First-principles data

PBE run on trigonal CoPtNi (space group P3m1, No. 156) finished: N(E) within ~0.4 eV of EF = 1.155 states/eV per atom, near-EF spin polarization = -65.95 %, largest single-site spin moment (m_max) = 1.833 μB
PBEsol run on orthorhombic Al2Cu (space group Cmcm, No. 63), Hg replacing Al (HgAl) (next to 8 Al and 4 Cu), 1 in 24 finished: N(E) within ~0.4 eV of EF = 0.326 states/eV per atom